parallel-stacked bilayer GaS halfway between the AbbA BccB and AbbA CaaC stackings, under 1 GPa of vertical compressive stress, atomic planes lettered upward, capitals mark anions by HSE06-D3(BJ) on r2SCAN+rVV10 geometries (remark: not checked against measurements; sensitive to the layer spacing, which this method didn't relax) → relative energy (enthalpy) with respect to AbbA BccB stacking 25.12 meV per unit cell